{"compound": "rhombohedral ZnInGaO4", "space_group": "R3m", "system": "Ti-on-In substitution (Ti(In)), ordered approximant, net defect charge +1 e", "method": "r2SCAN + T-matrix", "remark": "not checked against measurements; the defect's scattering is probably a little low; a charged defect's resonance can depend on the cell's size; the real, disordered material conducts heat much less well", "f_res,min from the phonon scattering phase shifts, sharp or broad resonance [THz]": 2.6}
{"compound": "alpha-BeO", "system": "As-on-O substitution (As(O)), q = -1", "method": "HSE06 (partly with r2SCAN force constants) + T-matrix", "remark": "not checked against measurements; the defect's scattering is probably a little low; a charged defect's resonance can depend on the cell's size; the change in the bonds probably reaches beyond the atoms calculated", "f_res,min from the phonon scattering phase shifts, sharp or broad resonance [THz]": 5.4}